First-principles data

Compound  Symmetry  System  Theory  Remark  Result
BaPbZrNbO6  P4mm  -  SevenNet-0 (machine-learned potential)  without LO-TO splitting  highest phonon wavenumber at q = 0 (without LO–TO splitting) 625 cm-1
VAlO3  R-3  -4.5% biaxial strain in the (0001) plane, other dimensions held  PBEsol  -  average nearest-neighbour interatomic distance 1.822 angstrom; shortest V–neighbor distance in the first coordination shell 1.929 angstrom; first-shell V bond distance (max.) 1.987 angstrom
Zn2HfSnO6  R3  -1% biaxial strain in the (0001) plane  PBE  -  computed band gap E_g 2.48 eV
orthorhombic Rh2CdGe3  #42  -  LAK  doubtful: it includes the strain energy of another functional's geometry  ΔH_f -0.13 eV per atom
orthorhombic HfZrTi2O8  #47  biaxially strained by +2% in the (001) plane  PBE  -  first-shell O bond distance (max.) 2.173 angstrom; ε_zz (z normal to the (001) plane) -0.750 %
monoclinic YLuTa2O8  #3  biaxially strained by -2.4% in the (010) plane  PBEsol  -  V/N 11.7 Å³/atom
monoclinic HfZr2TaS8  #10  -  PBE+D3(BJ)  -  DOS within ~0.4 eV of E_F 0.241 states/eV per atom
monoclinic ScCu2InO4  #12  +1.5% axial strain in the [001] direction  HSE06  -  computed band gap E_g 2.54 eV
monoclinic ZrTiN2  #10  +2.4% axial strain in the [001] direction  PBEsol  -  first-shell Ti bond distance (max.) 2.185 angstrom; mean transverse strain ε_trans -0.646 %
monoclinic Cd2InAl3O8  #8  -  PBE  doubtful: it includes the strain energy of another functional's geometry  ΔH_f -2.04 eV per atom
TiNbC2  P4/mmm  at 3 GPa  MACE-MPA-0 (machine-learned potential)  -  V/N 10.7 Å³/atom
orthorhombic Rb5LiS6  #38  -  PBE+D3(BJ)  -  computed smallest direct gap 1.552 eV